Si(ads) on Mo5Si3(110) with Si termination, 1.01 nm² surface supercell / RPBE//rev-vdW-DF2 (remark: not checked against measurements; lies above a mixture of thinner and denser layers in rev-vdW-DF2) / ΔE_f per adsorbate at 9.9 nm^-2 vs. SiH4(g) and H2(g), mean: 0.01 eV